GdNaInHg (space group P4/nmm, #129) by PW91 -> max. atomic spin moment ms 6.953 μ_B
ordered In0.5Ga0.5N (space group P3m1, #156) by DFT-PBE -> Hill-averaged shear modulus GH 69.31 GPa, polycrystalline Young's modulus (Hill) 178.2 GPa, C11 231.1 GPa, C12 92.95 GPa, C13 79.28 GPa